Calculated properties

MACE-MPA-0 (machine-learned potential) run on NbW2Mo2 (Fmm2), +0.75% biaxial strain in the (001) plane finished: mean atomic volume = 16 Å³ per atom
PW91 run on MgZnAl4O8 (F-43m, #216) finished: mean atomic volume = 10 Å³ per atom